Simulation summary

## an O vacancy near the interface of SiO2 on 4H-SiC(1-100), 4.4 Å into the amorphous SiO2 from interface 1, at a site bonded to 2 Si
DFT (r2SCAN) results
remark: one site in one model; a metastable level in HSE06; the same calculation in HSE06 missed its lab check
(+2/+1) charge transition level above the VBM of 4H-SiC: 0.66 eV

## a single Al adatom at an A step (with a square microfacet) of Hf(0001)
RPBE results
remark: the same calculation in r2SCAN+rVV10 missed its lab check on barriers; the slab's magnetism may be an artefact
edge-diffusion activation barrier at the lower step edge (hop mechanism): 0.568 eV